InGaZnO4 (amorphous, low density, 5.53 g/cm³), In atom (bonded to 6 O; 2.83 Å from the defect) at interstitial H (charge +1; as a hydroxyl; nearest metals Ga at 2.5 Å, In at 2.7 Å, In at 2.7 Å, In at 2.8 Å and Zn at 3.1 Å) by r2SCAN meta-GGA (remark: such values missed their lab check, which had only other elements; a learned potential made the glass) => QCC C_Q for In-115 195 MHz, asymmetry parameter η of the electric field gradient tensor 0.86